A complex of a substitutional Be impurity at the Ga site and a substitutional Mg impurity at the Ga site in wurtzite gallium(III) nitride [P63mc, #186] (charge -1, spin 1/2, about C1 symmetry, nucleus: N with 1 Be at 1.83 Å, 2 Ga at 1.96 to 1.97 Å and 1 Mg at 2.21 Å, with the most spin) was studied in r2SCAN on HSE06 geometries (remark: in a test radical the isotropic part was over 25% off the all-electron value), where its isotropic part of the nitrogen-14 hyperfine tensor equals 35.8 MHz and its nitrogen-14 anisotropic hyperfine parameter (A∥ − a)/2 equals 26.6 MHz.
Within HSE06, a complex of a substitutional Ge impurity at the Al site and a substitutional Si impurity at the Al site in wurtzite aluminium nitride [P63mc, #186] (charge +1, spin 1/2, about Cs symmetry, nucleus: N with 3 Al at 1.87 to 1.91 Å and 1 Ge at 1.96 Å, 1.96 Å from the atom with the most spin) (remark: this charge is never the stable one) is found to have an isotropic part of the nitrogen-14 hyperfine tensor of 61.1 MHz, a nitrogen-14 anisotropic hyperfine parameter (A∥ − a)/2 of 6.63 MHz, a quadrupolar coupling constant CQ for nitrogen-14 of 1.51 MHz, a nuclear quadrupole coupling asymmetry η of 0.08, a N↑ − N↓ in the atom's Voronoi cell of 0.143 electrons and a spin-up minus spin-down s occupation in the atom's PAW sphere of 0.020 electrons.
Within PBEsol on HSE06 geometries, Be on B's site next to a vacancy of N in BN [F-43m] (charge +1, spin 1/2, about C3v symmetry, nucleus: N with 4 B at 1.49 to 1.61 Å, 1.49 Å from the atom with the most spin, mean of 3 alike) is found to have an isotropic part of the nitrogen-14 hyperfine tensor of -0.53 MHz, a nitrogen-14 anisotropic hyperfine parameter (A∥ − a)/2 of 1.18 MHz, a quadrupolar coupling constant CQ for nitrogen-14 of -0.47 MHz and a N↑ − N↓ in the atom's Voronoi cell of 0.018 electrons.
Within PBEsol on HSE06 geometries, a complex of a substitutional Hf impurity at the Si site and antisite Si on the N sublattice in beta-trisilicon tetranitride [P63/m, #176] (charge -2, spin 1/2, on the N site with 3 Si at a mean 1.74 Å, about C1 symmetry, nucleus: N with 3 Si at 1.70 to 1.81 Å, 4.16 Å from the atom with the most spin) is found to have an isotropic part of the nitrogen-14 hyperfine tensor of 16.7 MHz, a nitrogen-14 anisotropic hyperfine parameter (A∥ − a)/2 of 1.84 MHz, a quadrupolar coupling constant CQ for nitrogen-14 of -2.07 MHz and a N↑ − N↓ in the atom's Voronoi cell of 0.048 electrons.